formula & system & functional & remark & (+2/-1) charge transition level above the a-InGaZn$_4$O$_7$ VBM [eV] \\
\hline
near-interface N_O in an a-Al$_2$O$_3$/a-InGaZn$_4$O$_7$ stack & 0.0 Å deep in the a-Al$_2$O$_3$ layer measured from interface 1, bonded to 2 Al and 2 Zn & HSE06 & one site in one model; a metastable level; includes a wider rearrangement of the stack; this method missed its lab check & 1.61 \\